First-principles data

formula, space group, case, theory, remark, result
amorphous oxide with a metal composition of In:Ga:Zn = 2:3:1, -, "O atom (neighbours Ga at 1.79 Å (which has 4 O), In at 2.09 Å (6 O); 3.47 Å from the defect) at an O vacancy (charge +2; the missing O was bonded to 1 In, 1 Ga and 1 Zn; nearest metals In at 2.8 Å, Zn at 2.9 Å, Ga at 3.1 Å, In at 3.3 Å and Ga at 3.5 Å)", r²SCAN, such values missed their lab check; a learned potential made the glass; includes a lasting rearrangement of the glass, oxygen-17 quadrupolar coupling C_Q -5.51 MHz; EFG asymmetry parameter η 0.72
amorphous In-Ga-Zn oxide (In:Ga:Zn = 1:1:2), -, "O atom (bonded to 1 In and 3 Zn at 1.97 to 2.14 Å), defect-free, quenched sample 6", r2SCAN with semicore states, "such values missed their lab check; a learned potential made the glass; the sign means little, as η is near 1", oxygen-17 quadrupolar coupling C_Q 1.45 MHz
(101) surface of α-cristobalite SiO2 with a single-silanol density of 4.9 nm⁻², -, "O atom (in CH4AlO; bonded to H and Al; accepting an H bond from O) of the adsorbed product of the step O-AlMe2* + H2O → O-AlMe(OH)* + CH4 (earlier: AlMe3 monomer binds at O-H and loses Me as CH4), θ = 0.61 nm⁻²", HSE06 ΔSCF on r2SCAN+rVV10 geometries, "its lab check passed, but had no case like this; the product may have lower forms", "O 1s binding energy (referenced to the vacuum level of the adsorbate-free surface, calibrated to one measured line) 537.66 eV; ΔE_B(O 1s) relative to the substrate line -0.29 eV"
"InGaZnO4 (amorphous, quench rate = 3 K/ps)", -, "O atom (bonded to 2 In and 2 Ga; to 1 In, 2 Ga and 1 Zn without the defect; 2.46 Å from the defect) at interstitial H (charge -1; as H on metal; nearest metals Zn at 1.7 Å, Ga at 1.8 Å, Ga at 3.0 Å, Zn at 3.3 Å and Ga at 3.3 Å)", LAK on r2SCAN geometries, "such values missed their lab check; a learned potential made the glass; usually not the lowest form at this charge; includes a lasting rearrangement of the glass; the sign means little, as η is near 1", oxygen-17 quadrupolar coupling C_Q -3.54 MHz
ZrSiO4, I41/amd, interstitial Cu, DD-RSH-CAM, a lower state may be missing; the carriers may be the host's own; less sure for a partly filled d or f shell; this method missed its lab check, (3+/2+) CTL above the VBM 0.80 eV; (3+/2+) CTL below the CBM 7.18 eV; (2+/+) CTL above the VBM 4.09 eV; (2+/+) CTL below the CBM 3.89 eV; (+/0) CTL above the VBM 6.66 eV; (+/0) CTL below the CBM 1.32 eV
CuAl2, "I4/mcm, tetragonal", "suspended 0.6 nm diameter [100]-oriented nanowire, 12 atoms/cell, cell formula Al8Cu4", RPBE on rescaled r2SCAN geometries, not checked against measurements; partly reconstructed from the ideal cut, excess energy with respect to bulk at 0 K 0.742 eV per atom; excess energy normalized by the nominal surface area at 0 K 1.20 J/m²
surface dissociation step CH2NH* + * → CHNH* + H* on Co/Si-terminated CoSi(100), -, -, r2SCAN+rVV10//rev-vdW-DF2, not checked against measurements; the slab's lower magnetic state isn't used, reaction energy for separately adsorbed reactants and products 0.59 eV
Pd3Bi2S2, "I213, cubic", r²SCAN geometry, LAK + Boltzmann transport with a constant mean free path, not checked against measurements, "Δρ_⊥/ρ_0 (orbital, averaged over three axes, Bλ = 100 T·nm) 0.94 %; Δρ_⊥/ρ_0 (orbital, averaged over three axes, Bλ = 1000 T·nm) 42 %; orbital contribution to the longitudinal magnetoresistance at Bλ = 100 T nm, averaged over x, y and z 0.51 %; orbital contribution to the longitudinal magnetoresistance at Bλ = 1000 T nm, averaged over x, y and z 19 %"
scission of surface-bound BHN(CH3)2 into surface-bound N(CH3)2 and BH on Mo(111), -, -, rev-vdW-DF2, not checked against measurements, reaction energy for separately adsorbed reactants and products 0.09 eV
Cl in place of one Ir atom in the top plane of the stepped Ir(211) surface, -, Cl relaxes off the site, RPBE on rescaled rev-vdW-DF2 geometries, the same calculation in rev-vdW-DF2 missed its lab check on pure metals, E_f(Cl_Ir) vs. HCl(g) − 0.5 H2(g) and solid Ir -0.55 eV; segregation energy relative to the equivalent site 4.6 Å below the surface (negative if this site is favored) -5.96 eV
amorphous ternary oxide containing indium and zinc in a mole ratio of 1 to 3, -, H that isn't a hydroxyl's at interstitial H (charge 0; with a neutral H atom or a hole on O), HSE06 on r2SCAN geometries, a learned potential made the glass; such forms are almost never the stable ones; some sites aren't minima in HSE06; most sites ionize in HSE06, average isotropic ¹H hyperfine coupling constant over 11 sites 857 MHz; A_iso(¹H) (min. of 11 sites) 427 MHz; highest isotropic hyperfine constant a_iso of ¹H across 11 sites 1116 MHz; 1σ spread in A_iso(¹H) across 11 sites 170 MHz
slab of Si(110) whose top-layer atoms are each capped with one H, -, "etch step (*Si)(*SiH)2Si(OH) + H2O(g) → (*Si)(*SiH)Si(OH)2 + *SiH2 (H2O breaking the Si-Si chain bond), periodic slab with a lateral area of 1.25 nm²", HSE06-D3(BJ)//r2SCAN+rVV10 with a ωB97M-V cluster correction, r2SCAN+rVV10 missed its lab check on barriers, ΔE‡ relative to the adsorbed reactants 2.39 eV; E(TS) − E(separated reactants) 2.06 eV; reverse barrier 1.87 eV
monoclinic HfO2, -, "iron at an interstitial site (Fe_i), charge +1, spin 3/2, about Ci symmetry, nucleus: O with 4 Hf at 2.17 to 2.27 Å, 2.61 Å from the atom with the most spin, mean of 2 alike", HSE, -, p-orbital spin population in the atom's PAW sphere 0.015 electrons
amorphous oxide with a metal composition of In:Ga:Zn = 1:3:2, -, "O atom (neighbours Ga at 1.89 Å (which has 4 O), Ga at 1.94 Å (4 O), In at 2.18 Å (5 O), Zn at 2.28 Å (4 O); 2.11 Å from the defect) at an O vacancy (charge +1; the missing O was bonded to 1 In, 1 Ga and 1 Zn; nearest metals Zn at 1.7 Å, Ga at 1.9 Å, In at 2.6 Å, Ga at 3.0 Å and Ga at 3.0 Å)", r²SCAN, not checked against measurements; a learned potential made the glass; this form is never the stable one in HSE06, ¹⁷O isotropic hyperfine coupling constant -74.4 MHz; ¹⁷O HFC tensor principal value of least magnitude -66.5 MHz; intermediate-magnitude principal value of the ¹⁷O hyperfine tensor -66.8 MHz; largest-magnitude principal value of the ¹⁷O hyperfine tensor -89.8 MHz
reaction TaI5* + SiH3* → TaI4* + SiH3I* on the Si-terminated TaSi2(10-12) surface, -, -, rev-vdW-DF2, "close to its periodic image, so may depend on the cell's size; the barrier may be far too high, as the path may not begin at the reactant's lowest pose; further bonds break past the saddle", "tantalum-iodine distance in the activated complex (bond being broken) 3.69 Å; I–Si distance in the transition state, forming bond 5.10 Å; ν_imag of the transition state (magnitude, slab frozen) 38 cm⁻¹; Q_ads^TS (Bader, net) -0.57 e; ZPE(TS) − ZPE(reactant state) -0.01 eV"
Σ85 (760)[001] symmetric tilt grain boundary in fcc Cu, -, -, r²SCAN, a lower structure may exist; may depend on the cell's size, minimum Cu-Cu distance 2.29 Å
rock-salt ZrN, "Fm-3m, cubic", -, RPBE//rev-vdW-DF2, not checked against measurements, enthalpy of formation at 298 K from solid Zr and N2 gas at 1 bar (harmonic approximation) -1.545 eV per atom
interstitial F at the coincidence interface of Al-terminated θ-CuAl2(001) with O-terminated α-quartz SiO2(0001), -, "A = 1.08 nm² per solute, coincidence lattice of 3:5 surface meshes, azimuthal rotation 15°, SiO2 strained by 3.5% and -0.4%", r²SCAN, "not checked against measurements; an idealized interface, with no sites tried inside the SiO2; the partner has distorted", "segregation energy of the most favorable segregation site, with respect to an interstitial site in bulk CuAl2 (negative for binding) -1.84 eV"
gaseous C2H, -, name: ethynyl radical, binary-encounter-Bethe (BEB) theory on Hartree-Fock orbitals with an ωB97M-V threshold, not checked against measurements, 12 eV total electron ionisation (EI) cross-section 0.0440 Å²; 15 eV total electron ionisation (EI) cross-section 0.568 Å²; 20 eV total electron ionisation (EI) cross-section 1.40 Å²; 30 eV total electron ionisation (EI) cross-section 2.65 Å²; 50 eV total electron ionisation (EI) cross-section 3.69 Å²; 70 eV total electron ionisation (EI) cross-section 3.91 Å²
amorphous oxide with a metal composition of In:Ga:Zn = 4:2:3, -, "O atom (bonded to 3 In and 1 Zn; 2.95 Å from the defect) at interstitial H (charge -1; as H on metal; nearest metals In at 1.8 Å, Zn at 2.3 Å, In at 2.8 Å, Zn at 3.0 Å and Zn at 3.1 Å)", r²SCAN, such values missed their lab check; a learned potential made the glass; usually not the lowest form at this charge, oxygen-17 quadrupolar coupling C_Q -2.40 MHz; EFG asymmetry parameter η 0.49
amorphous ternary oxide containing indium and gallium in a mole ratio of 3 to 1, -, "O atom (bonded to 2 In and 1 Ga at 1.89 to 2.11 Å), sample 4, generated by quenching, no defect introduced", r²SCAN, such values missed their lab check; a learned potential made the glass, oxygen-17 quadrupolar coupling C_Q 4.84 MHz; EFG asymmetry parameter η 0.11
"La-doped m-ZrO2 (P21/c), 18.8 cat% La, with 4.69% compensating O vacancies", -, "zero stress, one Zr26La6O61 special quasirandom structure (SQS)", r²SCAN, not checked against measurements, one third of the trace of the optical dielectric tensor 4.68
cubic Y2O3, -, "potassium substituting for yttrium (K_Y), at the 8a Wyckoff position with 6 O nearest neighbours, average distance 2.28 Å", r2SCAN with HSE06 band edges + a polaron self-interaction correction, -, "ZPL position for electron capture by a center of charge -1 4.15 eV; structural relaxation energy after a defect of charge -1 captures an electron 1.12 eV; average phonon energy ⟨ħω⟩ for electron trapping at a defect of charge -1 49 meV; S (Huang–Rhys, lower bound) for e⁻ capture at q = -1 22.7; classical electron capture barrier for charge state -1 2.06 eV; emission linewidth at 300 K for electron capture by the -1 charge state 0.64 eV"
amorphous ternary oxide containing gallium and zinc in a mole ratio of 2 to 1, -, "Ga atom (bonded to 4 O; 3.35 Å from the defect) at an O vacancy (charge 0; the missing O was bonded to 3 Ga; nearest metals Ga at 1.4 Å, Ga at 1.6 Å, Ga at 2.3 Å, Ga at 3.4 Å and Zn at 3.4 Å)", LAK on r2SCAN geometries, such values missed their lab check; a learned potential made the glass, ⁷¹Ga quadrupolar coupling constant C_Q 18.0 MHz